Simulation summary

[r2SCAN+rVV10] LaSnOSe2 (P4/nmm): L* (CIELAB colour) = 56, a* = 0.00, CIELAB yellow-blue coordinate b* = -9, chroma in the CIE L*a*b* colour space = 9
[DFT (r2SCAN)] Pd3Cu2Zn (P-3m1): L* (CIELAB colour) = 83, a* = -1, CIELAB yellow-blue coordinate b* = 7, chroma in the CIE L*a*b* colour space = 7